{"formula": "ClF3 on an otherwise clean Ti(0001) surface", "case": "coverage 0.84 per nm², reacted: split into Cl (on Ti) and 3 × F (on Ti), 3 Cl-F bonds opened", "xc": "r2SCAN+rVV10", "remark": "the slab's magnetism is unchecked; the slab's magnetism is probably much exaggerated; some Bader basins are ill defined", "QTAIM net charge on the adsorbate's original atoms [e]": -3.16}